DFT results

compound; symmetry; theory; remark; electron effective mass m* [m_e]
ordered BaSn0.5Ge0.5O3; P21, #4; GGA-PBEsol; -; 0.43
Cd5ZnS2Te4; P3m1; AM05; doubtful: the gap is so narrow that the bands may be inverted; 0.07
Ba2ScTaO6; P4/mmm, #123; r2SCAN+D3(BJ)-ATM; -; 0.62
Al4NP3; R3m, #160; GGA-PBEsol; -; 0.18
Al3BSb3As; Amm2, #38; r²SCAN; -; 0.15
LiAgSe; Cmme, #67; r²SCAN; doubtful; 0.32
BiIn3Se6; Pm; rVV10; -; 0.16
ordered Hg0.5Mg0.5C2N2S2; I-4, #82; r2SCAN+SOC; -; 2.06
CsPb2F5; I4/mmm; v2-sregTM; -; 0.43
CuAg2C3N3Se2S; Cm; r²SCAN; -; 0.53
ordered K0.75Rb0.25Br; Cmmm, #65; DFT-LDA; -; 0.36
SrCa2N2; P-3m1, #164; GGA-PBEsol; -; 0.26
MgBeZn2S4; R3m; LAK; -; 0.27
ordered Hg0.125Zn0.875S0.75Te0.25; P3m1, #156; r²SCAN; -; 0.17
Cs2AlF5; P4/mmm, #123; r²SCAN; -; 0.66
ordered CsAuZnTe0.5Se1.5; Cm, #8; BEEF-vdW; -; 0.29
NaAg3TiSe4; P-43m, #215; r²SCAN; -; 1.78
KRbNaBiF6; F-43m, #216; r2SCAN+D3(BJ); -; 1.21
InGa6Sb7; I-4m2, #119; r²SCAN; doubtful: the gap is so narrow that the bands may be inverted; 0.02
SrZnTeO5; C2/c, #15; EV93; -; 0.38
RbNa2AgO2; Pnnm, #58; LDA+U; -; 0.81
LaBrI2; P21/m, #11; SCAN+rVV10; -; 2.09
ordered ZnSn0.5Si0.5N2; I-4, #82; TM; -; 0.19
GaBiSSe3; P1, #1; DFT-LDA; doubtful; 0.29